| crystal | case | method | remark | result |
|---|---|---|---|---|
| an adlayer of CH3C on Si-terminated PtSi(011) (axes b < a < c) | 1.58 nm² cell | r²SCAN+rVV10//rev-vdW-DF2 | not checked against measurements; the surface itself rearranges; at best metastable in rev-vdW-DF2 | average formation energy per adsorbate at a coverage of 5.1 nm⁻², relative to gas-phase CH4 and H2 2.54 eV; average formation energy per adsorbate at a coverage of 8.2 nm⁻², relative to gas-phase CH4 and H2 2.76 eV |
| C5H5 adsorbate layer on the ruthenium (10-15) surface | 1.35 nm² cell | rev-vdW-DF2 | not checked against measurements; a forced packing, past saturation | average formation energy per adsorbate at a coverage of 5.2 nm⁻², relative to gas-phase CH4 and H2 5.01 eV |